Simulation summary

Formula; Space group; Case; Functional; Remark; Result
RuZrSr2O6; I4/m; under uniaxial strain of +1.5% in the [100] direction; PBE; -; net moment 0.20 μB per atom
YKF4; R-3m; -; SevenNet-0 (machine-learned potential); -; energy of formation -3.68 eV per atom
Zn3Cd2S4Se; R3m; at 1.5 gigapascals; WC; -; volume 21.4 Å³ per atom
TlYS2; R-3m; -; PET-OMat-S (machine-learned potential); -; lowest optical phonon at the zone centre (negative if imaginary) 44.45 cm⁻¹
Co4Cu3Al7; P3m1; -; EAM (force field); doubtful: it relaxed to a cell whose proportions differ from the given one's by over 8%; "shear modulus (Hill average) 31.84 GPa; Young's modulus (Hill average) 84.41 GPa; elastic constant C11 128.5 GPa; elastic constant C12 70.79 GPa; elastic constant C13 49.69 GPa; elastic constant C33 130.1 GPa"
B6N5P; R3; biaxial ε_∥ = -1.2%, (0001) plane; PET-OMat-S (machine-learned potential); -; volume 6.7 Å³ per atom
MoNbO5; Amm2; biaxial ε_∥ = -2.4%, (001) plane; PBEsol; -; volume 13.0 Å³ per atom
Ti2SrBaO6; Fm-3m; biaxial ε_∥ = +1%, (111) plane; PBE; -; volume 12.9 Å³ per atom